The (110) facet of MnSn₄Te₅ (No. 79) (film 20.7 angstroms in thickness) was studied in HSE12s (remark: not the ground state), where its valence band maximum below the vacuum level equals 4.4 eV.

Within HSE06 hybrid DFT, the (11-20) surface of SnHgS2 (P-3m1) (5.4 Å film) is found to have a valence band maximum below the vacuum level of 5.6 eV.

A freestanding sheet of SrO₄Cl₂ (No. 68) (2-layer slab) was studied in r2SCAN+rVV10, where its valence band maximum below the vacuum level equals 4.8 eV.

A sheet of CdAt2 (R-3m) (2 layers) was studied in HSE06+D3, where its valence band maximum below the vacuum level equals 6.3 eV.

A freestanding sheet of Zr₂VSe₆ (No. 148) (2-layer slab) was studied in HISS, where its valence band maximum below the vacuum level equals 6.0 eV.

Within r2SCAN+D3(BJ), the (110) facet of SrAgBi (No. 216) (film 5.0 angstroms in thickness) is found to have a valence band maximum below the vacuum level of 3.4 eV.

The (11-20) surface of RbMgRhCl6 (P312) (12.5 Å film) was studied in DFT-LDA, where its valence band maximum below the vacuum level equals 6.6 eV.

The (010) facet of SrInClBr₂ (No. 11) (film 11.8 angstroms in thickness) was studied in TASK, where its valence band maximum below the vacuum level equals 6.1 eV.

Within WC, the (001) surface of SnSSe (F-43m) (10.6 Å film) is found to have a valence band maximum below the vacuum level of 5.8 eV.

The (112̄0) facet of Pb₄SnSSe₄ (No. 160) (film 4.3 angstroms in thickness) was studied in r2SCAN meta-GGA, where its valence band maximum below the vacuum level equals 4.8 eV.

The (101̄0) facet of magnesium cyanamide (No. 166) (film 4.7 angstroms in thickness) was studied in HSE06 hybrid DFT, where its valence band maximum below the vacuum level equals 4.4 eV.

The (110) facet of chalcopyrite lithium aluminum telluride (film 15.7 angstroms in thickness) was studied in r2SCAN meta-GGA, where its valence band maximum below the vacuum level equals 5.9 eV.

The (112̄0) facet of LiBa₂CuP₂ (No. 187) (film 10.7 angstroms in thickness) was studied in GGA-PBEsol, where its valence band maximum below the vacuum level equals 3.0 eV.

The (100) surface of Ba2CaS3 (Immm) (8.6 Å film) was studied in GGA-PBEsol, where its valence band maximum below the vacuum level equals 4.0 eV.

Within DFT-LDA, the (110) facet of chalcopyrite CuBSe₂ (No. 122) (film 5.6 angstroms in thickness) is found to have a valence band maximum below the vacuum level of 5.5 eV.

Within HSE06@PBE, a freestanding sheet of W₂SnS₄Se₂ (No. 8) (2-layer slab) (remark: doubtful) is found to have a valence band maximum below the vacuum level of 5.7 eV.